HSE06 on r²SCAN geometries predicts that an O atom (bonded to 2 Ga and 1 Zn; 2.99 Å from the defect) at an O vacancy with one H 2.9 Å away (charge -1; as H on metal; the missing O was bonded to 1 In, 1 Ga and 2 Zn; the metals nearest to the vacant site are Ga at 1.7 Å, In at 1.9 Å, Zn at 2.2 Å, Zn at 2.3 Å and In at 3.6 Å) in amorphous In-Ga-Zn-O (In:Ga:Zn = 3:2:1) (remark: such values missed their lab check; a learned potential made the glass; it may ionize in a larger cell; metals trap two of the electrons, and in HSE06 such forms are almost never as stable as charge +1) has an oxygen-17 quadrupolar coupling C_Q of 6.34 MHz.

LAK on r²SCAN geometries gives an O atom (bonded to 1 In and 2 Ga at 1.86 to 2.07 Å) in amorphous InGaO_x (In/Ga = 1/5) (defect-free, quenched sample 4) (remark: such values missed their lab check; a learned potential made the glass) an oxygen-17 quadrupolar coupling C_Q of 5.37 MHz.

LAK on r²SCAN geometries gives an O atom (bonded to 1 In and 2 Ga at 1.81 to 2.04 Å) in amorphous In-Ga-Zn oxide (In:Ga:Zn = 1:4:1) (defect-free, quenched sample 5) (remark: such values missed their lab check; a learned potential made the glass) an oxygen-17 quadrupolar coupling C_Q of 4.05 MHz.

LAK on r²SCAN geometries gives an O atom (bonded to 2 In and 1 Ga; to 2 In and 2 Ga without the defect; 3.29 Å from the defect) at interstitial H (charge -1; as a hydroxyl; nearest metals Ga at 2.4 Å, In at 2.7 Å, In at 2.8 Å, Ga at 2.8 Å and In at 3.0 Å) in amorphous InGaO_x (In/Ga = 2/1) (remark: such values missed their lab check; a learned potential made the glass; it may ionize in a larger cell; metals trap two of the electrons, and in HSE06 such forms are almost never as stable as charge +1) an oxygen-17 quadrupolar coupling C_Q of 5.79 MHz.

HSE06 on r²SCAN geometries gives an O atom (bonded to 1 Ga and 2 Zn; 2.69 Å from the defect) at interstitial H (charge +1; as a hydroxyl; nearest metals Ga at 2.3 Å, Zn at 2.5 Å, In at 2.6 Å, Ga at 3.0 Å and In at 3.2 Å) in amorphous In-Ga-Zn oxide (In:Ga:Zn = 2:3:1) (remark: such values missed their lab check; a learned potential made the glass) an oxygen-17 quadrupolar coupling C_Q of 4.19 MHz.

r²SCAN with semicore states predicts that an O atom (bonded to 3 Ga at 1.78 to 1.96 Å) in Ga2O3 in the amorphous phase (defect-free, quenched sample 5) (remark: such values missed their lab check; a learned potential made the glass) has an oxygen-17 quadrupolar coupling C_Q of 4.84 MHz.

r2SCAN gives an O atom (bonded to 1 Ga and 2 Zn; 2.58 Å from the defect) at an O vacancy holding two H (charge 0; as two H on metals; the missing O was bonded to 3 Ga; nearest metals Ga at 1.8 Å, Ga at 2.1 Å, Ga at 2.2 Å, Zn at 3.4 Å and Ga at 3.5 Å) in amorphous GaZnO_x (Ga/Zn = 2/1) (remark: such values missed their lab check; a learned potential made the glass) an oxygen-17 quadrupolar coupling C_Q of 5.50 MHz and an EFG tensor asymmetry of 0.45.

HSE06 on r²SCAN geometries predicts that an O atom (bonded to 3 Zn; to 4 Zn without the defect; 3.76 Å from the defect) at an O vacancy holding one H (charge +1; as H on metal; the missing O was bonded to 1 In and 3 Zn; nearest metals In at 2.0 Å, Zn at 2.1 Å, Zn at 2.3 Å, Zn at 3.1 Å and Zn at 3.2 Å) in amorphous InZnO_x (In/Zn = 1/5) (remark: such values missed their lab check; a learned potential made the glass) has an oxygen-17 quadrupolar coupling C_Q of 4.74 MHz.

r²SCAN with semicore states predicts that an O atom (bonded to 3 In and 1 Ga at 1.84 to 2.49 Å) in amorphous In-Ga-Zn-O (In:Ga:Zn = 3:1:1) (defect-free, quenched sample 5) (remark: such values missed their lab check; a learned potential made the glass; the sign means little, as η is near 1) has an oxygen-17 quadrupolar coupling C_Q of 3.61 MHz.

LAK on r²SCAN geometries predicts that an O atom (of a hydroxyl; neighbours Zn at 1.98 Å (which has 4 O), Zn at 2.15 Å (5 O), In at 2.33 Å (6 O); H at 0.983 Å; 0.98 Å from the defect) at interstitial H (charge +1; as a hydroxyl; nearest metals Zn at 2.4 Å, Zn at 2.4 Å, Zn at 2.5 Å, In at 2.8 Å and Ga at 2.8 Å) in amorphous In-Ga-Zn oxide (In:Ga:Zn = 1:3:6) (remark: such values missed their lab check; a learned potential made the glass; includes a lasting rearrangement of the glass) has an oxygen-17 quadrupolar coupling C_Q of -5.47 MHz and an EFG tensor asymmetry of 0.59.

LAK on r²SCAN geometries predicts that an O atom (bonded to 4 Zn; 2.85 Å from the defect) at an O vacancy holding one H (charge -1; as H on metal; the missing O was bonded to 1 In and 3 Zn; nearest metals Zn at 1.5 Å, Zn at 1.9 Å, In at 2.2 Å, Zn at 2.7 Å and Zn at 2.9 Å) in amorphous In-Zn oxide (In:Zn = 1:3) (remark: such values missed their lab check; a learned potential made the glass; it may ionize in a larger cell; metals trap two of the electrons, and in HSE06 such forms are almost never as stable as charge +1) has an oxygen-17 quadrupolar coupling C_Q of -1.71 MHz.

HSE06 on r²SCAN geometries predicts that an O atom (bonded to 1 Ga and 2 Zn; 3.72 Å from the defect) at interstitial H (charge -1; as H on metal; nearest metals Ga at 1.5 Å, Zn at 2.1 Å, Ga at 2.7 Å, Zn at 2.9 Å and Ga at 3.1 Å) in amorphous GaZnO_x (Ga/Zn = 1/1) (remark: such values missed their lab check; a learned potential made the glass; usually not the lowest form at this charge) has an oxygen-17 quadrupolar coupling C_Q of 5.23 MHz.

LAK on r²SCAN geometries predicts that an O atom (bonded to 1 In, 1 Ga and 2 Zn; 3.27 Å from the defect) at interstitial H (charge +1; as a hydroxyl; nearest metals Zn at 2.4 Å, Zn at 2.4 Å, Zn at 2.5 Å, In at 2.7 Å and Zn at 2.8 Å) in amorphous In-Ga-Zn-O (In:Ga:Zn = 1:1:2) (remark: such values missed their lab check; a learned potential made the glass; includes a lasting rearrangement of the glass) has an oxygen-17 quadrupolar coupling C_Q of 3.27 MHz.

LAK on r²SCAN geometries predicts that an O atom (bonded to 2 In and 1 Ga; 2.98 Å from the defect) at interstitial H (charge -1; as H on metal; nearest metals In at 1.8 Å, Ga at 2.9 Å, Ga at 3.0 Å, Ga at 3.2 Å and Ga at 3.3 Å) in amorphous In-Ga oxide (In:Ga = 1:1) (remark: such values missed their lab check; a learned potential made the glass; usually not the lowest form at this charge) has an oxygen-17 quadrupolar coupling C_Q of 4.61 MHz.

r²SCAN with semicore states gives an O atom (bonded to 2 In and 2 Zn at 1.93 to 2.20 Å) (the higher in coupling of 2 such) in amorphous InZnO_x (In/Zn = 1/1) (defect-free, quenched sample 7) (remark: such values missed their lab check; a learned potential made the glass) an oxygen-17 quadrupolar coupling C_Q of 1.34 MHz.

r2SCAN gives an O atom (bonded to 4 In; 3.50 Å from the defect) at interstitial H (charge +1; as a hydroxyl; nearest metals In at 2.4 Å, In at 2.7 Å, In at 2.7 Å, In at 2.8 Å and In at 2.8 Å) in In2O3 in the amorphous phase (remark: such values missed their lab check; a learned potential made the glass) an oxygen-17 quadrupolar coupling C_Q of -0.93 MHz and an EFG tensor asymmetry of 0.82.

r2SCAN predicts that an O atom (bonded to 1 In and 3 Zn; 2.80 Å from the defect) at interstitial H (charge -1; as H on metal; nearest metals Zn at 1.8 Å, In at 2.0 Å, In at 3.3 Å, In at 3.3 Å and In at 3.4 Å) in amorphous InZnO_x (In/Zn = 5/1) (remark: such values missed their lab check; a learned potential made the glass; usually not the lowest form at this charge) has an oxygen-17 quadrupolar coupling C_Q of -1.38 MHz and an EFG tensor asymmetry of 0.68.

r2SCAN gives an O atom (bonded to 2 In, 1 Ga and 1 Zn; to 2 In and 2 Zn without the defect; 3.14 Å from the defect) at an O vacancy holding two H (charge +2; as one H on metal and a hydroxyl; the missing O was bonded to 2 In and 1 Ga; nearest metals Ga at 1.8 Å, In at 2.3 Å, In at 2.4 Å, Zn at 3.4 Å and Zn at 3.7 Å) in amorphous In-Ga-Zn-O (In:Ga:Zn = 5:1:6) (remark: such values missed their lab check; a learned potential made the glass) an oxygen-17 quadrupolar coupling C_Q of -3.09 MHz and an EFG tensor asymmetry of 0.74.

HSE06 on r²SCAN geometries gives an O atom (bonded to 1 Ga and 3 Zn; 2.92 Å from the defect) at an O vacancy with one H 3.4 Å away (charge -1; as H on metal; the missing O was bonded to 1 Ga and 2 Zn; the metals nearest to the vacant site are Zn at 1.6 Å, Zn at 1.7 Å, Zn at 2.1 Å, Zn at 2.2 Å and Zn at 3.3 Å) in amorphous In-Ga-Zn-O (In:Ga:Zn = 1:1:4) (remark: such values missed their lab check; a learned potential made the glass; it may ionize in a larger cell; metals trap two of the electrons, and in HSE06 such forms are almost never as stable as charge +1; includes a lasting rearrangement of the glass) an oxygen-17 quadrupolar coupling C_Q of -2.68 MHz.

LAK on r²SCAN geometries predicts that an O atom (bonded to 1 In and 3 Zn at 2.01 to 2.17 Å) in amorphous InZnO_x (In/Zn = 1/2) (defect-free, quenched sample 6) (remark: such values missed their lab check; a learned potential made the glass) has an oxygen-17 quadrupolar coupling C_Q of -1.06 MHz.

r2SCAN gives an O atom (bonded to 3 In and 1 Ga; 3.94 Å from the defect) at interstitial H (charge +1; as a hydroxyl; nearest metals Ga at 2.5 Å, In at 2.5 Å, Ga at 2.7 Å, In at 2.7 Å and Ga at 3.0 Å) in amorphous InGaO_x (In/Ga = 3/1) (remark: such values missed their lab check; a learned potential made the glass; includes a lasting rearrangement of the glass) an oxygen-17 quadrupolar coupling C_Q of 2.39 MHz and an EFG tensor asymmetry of 0.79.

LAK on r²SCAN geometries gives an O atom (bonded to 3 Ga; 3.39 Å from the defect) at an O vacancy holding one H (charge -1; as H on metal; the missing O was bonded to 3 Ga; nearest metals Ga at 1.8 Å, Ga at 1.8 Å, Ga at 2.5 Å, Ga at 3.4 Å and Ga at 3.7 Å) in amorphous GaZnO_x (Ga/Zn = 5/1) (remark: such values missed their lab check; a learned potential made the glass; metals trap two of the electrons) an oxygen-17 quadrupolar coupling C_Q of 4.42 MHz.

r²SCAN with semicore states gives an O atom (bonded to 2 In and 1 Ga at 1.83 to 2.20 Å) in amorphous In-Ga-Zn-O (In:Ga:Zn = 10:1:1) (defect-free, quenched sample 5) (remark: such values missed their lab check; a learned potential made the glass) an oxygen-17 quadrupolar coupling C_Q of 4.20 MHz.

r2SCAN predicts that an O atom (bonded to 1 Ga and 3 Zn; 3.72 Å from the defect) at an O vacancy holding two H (charge 0; as two H on metals; the missing O was bonded to 1 Ga and 3 Zn; nearest metals Ga at 1.7 Å, Zn at 2.2 Å, Zn at 2.4 Å, Zn at 2.5 Å and Zn at 3.3 Å) in amorphous GaZnO_x (Ga/Zn = 1/2) (remark: such values missed their lab check; a learned potential made the glass; includes a lasting rearrangement of the glass) has an oxygen-17 quadrupolar coupling C_Q of -2.56 MHz and an EFG tensor asymmetry of 0.34.